Y₂CoCrO₆ (P2₁/c), (010) slab, terminated by 2 O, with Y beneath, from the bulk band edges
functional: HSE06 hybrid DFT
ionization potential: 6.48 eV

AlZrSbO6 (P42nm), (111) surface, ending in O over Sb, from the bulk band edges
functional: HSE06 hybrid DFT
ionization potential: 7.69 eV